TASK gives the (100) Ca1 Ga2 N4 Si1 surface (I$\bar{4}$2m) (4.9 Å thick film) an electron affinity χ of 3.2 eV.
rev-vdW-DF2 gives the (100) As1 Li2 S4 Tl1 surface (I$\bar{4}$2m) (13.2 Å thick film) an electron affinity χ of 4.5 eV.
N12 gives the (010) surface of Sr2ZnPBi (P21/m) (6.7 Å film) an electron affinity χ of 2.8 eV.
revTPSS gives the (11-20) surface of Ba2AuO2I (R-3m) (6.5 Å film) an electron affinity χ of 1.7 eV.